cubic Mn₂Co₃NiSi₂ (Pn-3m), double counting: fixed, kelvin: 600; PBEsol+DMFT at 600 K with a fixed double counting; relative DMFT spectral weight of the magnetic ions at the poorer gap edge (taken as 0 for no gap or a gap set by a wide band): 0.0 %